First-principles data

HSE06@PBE run on HfO2 in Pca21, (100) surface, 7.8 Å film finished: ionisation energy = 8.4 eV
DFT-PBEsol run on rhombohedral CuAg in R-3m finished: E_f = 0.1 eV/atom
r2SCAN+D3(BJ) run on anti-CdI2-type silver subfluoride(11-20), 7.4 Å film (remark: doubtful: it includes the strain energy of another functional's geometry) finished: E_surf = 1.0 J/m^2
DFT-PBE run on ZrGe in Fm-3m, (001) surface, 21.6 Å film finished: electronic DOS in a window of about ±0.2 eV centered on the Fermi energy = 0.204 states/eV per atom
r2SCAN+rVV10 run on rhombohedral CrBr3 (chromium tribromide) in R-3, 2D sheet, 1 layer finished: cleavage energy = 0.2 J/m^2
DFT-PBEsol run on orthorhombic Ta2O5 (tantala) in Cmmm finished: lattice parameter a = 3.845 Å, lattice constant b = 13.01 Å, lattice parameter c = 3.863 Å
DFT (r2SCAN) run on YBi3Cl12 in Im-3m finished: average electron effective mass = 0.27 m0
MACE-MPA-0 (machine-learned potential) run on rhombohedral Pd2NaO3 in R-3m finished: E_f = -0.9 eV/atom
PBEsol+D3(BJ) run on zinc-blende GaAs in F-43m, (110) surface, 10.0 Å film (remark: doubtful: it includes the strain energy of another functional's geometry) finished: E_surf = 1.0 J/m^2 [experiment: surface energy = 0.87 J/m² ((110) face, fracture energy, fracture experiments)]
DFT-PBEsol run on orthorhombic GaInAsN in Pmm2 finished: average volume per atom = 19 A^3/atom
DFT-PBE run on tetragonal Mn2ZnSe4 in I41/amd, zinc-site copper (Cu_Zn), 1 in 4 finished: lattice parameter a = 7.527 Å, lattice parameter c = 10.60 Å, mean distance between the dopant and its 4 nearest neighbours = 2.422 Å, ΔV_atom/V_atom = -1.606 %
hybrid DFT (HSE06) run on CuCl (copper(I) chloride), (110)-oriented film, about 9 Å thick finished: ionisation energy = 6.4 eV
DFT (r2SCAN) run on monoclinic ReVSi4(1 0 0) in C2/m, 15.3 Å film finished: workfunction = 4.6 eV
WC run on chalcopyrite copper gallium telluride(1 1 0), 8.5 Å film (remark: doubtful: it includes the strain energy of another functional's geometry) finished: E_surf = 0.4 J/m^2
DFT-PBEsol run on orthorhombic barium orthosilicate, neutral vacant oxygen site (Vac_O) (site 1 of 3), 28-atom cell finished: calculated largest spacing between adjacent energy levels near the Fermi level = 2.254 eV, calculated HOMO-LUMO energy gap ΔEHL = 2.254 eV
DFT-PBEsol run on Mg2CaI6, neutral vacant magnesium site (Vac_Mg) in a sheet, 27-atom cell finished: vertical distance between the top and bottom atoms = 4.332 Å, mean outward relaxation of the nearest neighbours around the defect = -0.099 Å, maximum displacement of a host atom from its unrelaxed position = 2.026 Å
DFT (LDA) run on cubic aluminum phosphide finished: average volume per atom = 20 A^3/atom
DFT (r2SCAN) run on SnTiS4, (110)-oriented film, about 8 Å thick (on the ordered crystal's own axes) finished: ionisation energy = 6.3 eV
revPBE run on rhombohedral Al2AsBi(11-20) in R3m, 8.4 Å film finished: calculated bandgap energy = 0.7 eV
DFT-PBEsol run on HfTi2N3 in P-3m1 finished: elastic stiffness coefficient c33 = 491.1 GPa, elastic stiffness coefficient c44 = 213.5 GPa, VRH Poisson's ratio = 0.234, longitudinal wave velocity of the polycrystalline aggregate = 7.808 km s⁻¹, S-wave velocity of the polycrystalline material = 4.603 km s⁻¹, ΘD (elastic) = 704.4 K
DFT-PBEsol run on trigonal Al2Ta3Ti3C4 in P-3m1, neutral titanium interstitial (Ti_i), 48-atom cell finished: electronic DOS in a window of about ±0.4 eV centered on the Fermi energy = 0.356 states/eV per atom
PBE+D3(BJ) run on VAsBr in P3m1 finished: E_f = -0.4 eV/atom
SevenNet-0 (machine-learned potential) run on trigonal AlWN2 in P3m1 (remark: without LO-TO splitting) finished: ω_max(Γ) = 731 1/cm
PBE+D3 run on rhombohedral Sb2SSeTe in R3m finished: average volume per atom = 28 A^3/atom
PET-OMat-S (machine-learned potential) run on trigonal Pb2CdCl6 in P-31m finished: B0 = 32 GPa
DFT-PBE run on HfZrO4 in P21/m, neutral O vacancy (site 3 of 4), 24-atom cell, from the pure elements finished: formation energy = 6.0 eV
MACE-MPA-0 (machine-learned potential) run on cubic BiRuY(1 1 0) in F-43m, 4.7 Å film finished: E_surf = 0.7 J/m^2
DFT-PBEsol run on monoclinic VTi2HfO8 in Pm finished: average volume per atom = 17 A^3/atom
DFT-PBE run on hexagonal AlCdZr4C2 in P-6m2, aluminum-site gallium (Ga_Al), under -0.75% of biaxial strain in the (0001) plane, 1 in 4 finished: substitution energy = -0.3 eV
PBE+D3(BJ) run on A7 antimony(10-11), 10.8 Å film finished: E_surf = 0.5 J/m^2
DFT-PBEsol run on RbGdSe2 in R-3m, (11-20) surface, 6.3 Å film finished: average nearest-neighbour interatomic distance = 2.928 Å, film thickness measured between the outermost atomic centers = 4.821 Å, shortest interatomic contact = 2.720 Å
DFT-PBE run on monoclinic GaAlIn3N2Sb3(0 1 0) in Cm, 4.0 Å film finished: E_surf = 0.2 J/m^2